First-principles data

- ScMn3Ge2 (P63/mmc): r²SCAN elastic constant C11 143 GPa, elastic constant C12 100 GPa, elastic constant C13 43.3 GPa, elastic constant C33 130 GPa, elastic constant C44 32.3 GPa
- Sc10Ge3As3 (P-62m): r²SCAN Sc 3d PDOS at E_F (states/eV/Sc atom) 0.91, Ge 4s PDOS at E_F (states/eV/Ge atom) 0.004, Ge 4p PDOS at E_F (states/eV/Ge atom) 0.059, As 4s PDOS at E_F (states/eV/As atom) 0.004, As 4p PDOS at E_F (states/eV/As atom) 0.042
- monoclinic Ni2VTeSe2 (P2_1/m, no. 11): r2SCAN+rVV10 3d orbital population per Ni atom (occupied states) 8.8, normalized first moment of the occupied Ni 3d projected density of states about E_F -2.03 eV, 3d orbital population per V atom (occupied states) 3.9, normalized first moment of the occupied V 3d projected density of states about E_F -2.12 eV, 5s orbital population per Te atom (occupied states) 1.8, normalized first moment of the occupied Te 5s projected density of states about E_F -11.66 eV
- tetragonal LaRh2SbP (P4/nmm, no. 129): r²SCAN volume-normalised absorption cross-section of a small spherical particle in water over 400–700 nm 16 μm²/μm³, volume-normalised absorption cross-section of a small spherical particle in water over 700–1350 nm 6.3 μm²/μm³